{"compound": "TaMn2Pt9", "space_group": "P4/mmm, No. 123", "method": "r²SCAN", "remark": "metallic, and in good metals electrons carry most of the heat", "B/G ratio": 2.48, "speed of longitudinal sound waves [km/s]": 4.47, "shear-wave speed c_s [km/s]": 2.29, "mean sound speed [km/s]": 2.56, "Debye temperature θ_D [K]": 308, "minimum lattice thermal conductivity [W m⁻¹ K⁻¹]": 0.82}
{"compound": "Sr2MgRh4Sb3", "space_group": "P-4m2, No. 115", "method": "r²SCAN", "remark": "metallic, and in good metals electrons carry most of the heat", "B/G ratio": 3.08, "speed of longitudinal sound waves [km/s]": 4.36, "shear-wave speed c_s [km/s]": 2.08, "mean sound speed [km/s]": 2.34, "Debye temperature θ_D [K]": 250, "minimum lattice thermal conductivity [W m⁻¹ K⁻¹]": 0.61}